First-principles data

Compound, Space group, Case, Functional, Remark, Result
calcium yttrium silver sulfide (Ca3Y3AgS8), No. 166, "neutral sulfur vacancy defect (Vac(S)) (5-fold site), 30-atom cell, from the pure elements", PBEsol, -, formation enthalpy 3.22 eV
lithium calcium antimonide (Li4CaSb2), No. 166, "cadmium-on-lithium substitution (Cd(Li)) (11-fold site), 1 in 28", HSE06, -, calculated largest E_g near the Fermi energy 1.060 eV; calculated E_LUMO − E_HOMO 0.000 eV
scandium cobalt silicide (Sc2CoSi2), No. 12, "(010) surface, 5.9 Å film", MACE-MPA-0 (machine-learned potential), -, E_surf 1.87 J m⁻²
ordered Mg2Si0.25Ge0.75, No. 221, "phosphorus-on-germanium substitution (P(Ge)), 1 in 6", BEEF-vdW, -, substitution energy E_sub -0.36 eV
Ge2 Pt3 Si1 Ti3, No. 44, "(100) surface, 4.2 Å film", WC, -, ionization potential (IP) 3.99 eV
Zr-Ti-Zn compound Zr5TiZn6, No. 65, "(010) surface, 6.9 Å film", LDA, doubtful: it includes the strain energy of another functional's geometry, E_surf 1.96 J m⁻²
Ba-Ag-Sn compound Ba3Ag4Sn2, No. 12, "(010) surface, 4.8 Å film", HISS, -, electronic density of states near the Fermi level (within about 0.2 eV) 0.510 states/eV per atom
Pt-Ni-Al compound PtNi3Al4, No. 139, "neutral nickel vacancy defect (Vac(Ni)) (next to 8 Al, 5 Ni and 1 Pt), 32-atom cell, from the pure elements", MACE-MPA-0 (machine-learned potential), -, formation enthalpy 1.04 eV
KNaAu2Se2, Amm2, "neutral Au-on-K antisite, 24-atom cell", HSE06, -, calculated largest E_g near the Fermi energy 2.529 eV; calculated E_LUMO − E_HOMO 2.529 eV
Ta-Nb-V-W compound TaNbVW, No. 216, -, r2SCAN+SOC, -, electronic density of states near the Fermi level (within about 0.2 eV) 1.249 states/eV per atom; mean Fermi velocity ⟨v_F⟩ 4.966 10⁵ m/s
AgBiW2O8, C2/m, "neutral W interstitial, 24-atom cell, from the pure elements", r2SCAN, -, formation enthalpy 4.08 eV
scandium vanadium oxide (Sc2V2O7), No. 12, -, r2SCAN, -, maximum local spin moment 0.834 μB
Ca-Y-Pt compound CaYPt2, No. 225, -, PBEsol, -, electronic density of states near the Fermi level (within about 0.2 eV) 0.422 states/eV per atom; mean Fermi velocity ⟨v_F⟩ 8.268 10⁵ m/s
La5Co2Ge, Fmmm, -, HSE06, -, electronic density of states near the Fermi level (within about 0.4 eV) 0.738 states/eV per atom
Pd-Tl compound Pd13Tl9, No. 164, "neutral native palladium interstitial (Pd(i)), 44-atom cell", LDA, -, electronic density of states near the Fermi level (within about 0.4 eV) 0.381 states/eV per atom
Rb2LiTiCl6, P-3m1, "(10-10) surface, 12.1 Å film", PBEsol+DMFT, -, maximum PM-phase persistent d-shell moment 0.992 μB; maximum instantaneous local moment of a d shell 1.389 μB